optB88-vdW on rev-vdW-DF2 geometries run on bare Co(0001), ordered monolayer of the phosphonic acid C11H25O3P (R-PO(OH)2 → RPO3H* + ½ H2, R = undecyl), 3.81 molecules per nm², 1 per cell (remark: not checked against measurements; uncertain by about 0.2 μB) finished: Δμ_spin of the ferromagnetic slab (coated − uncoated) = 0.0 μB per molecule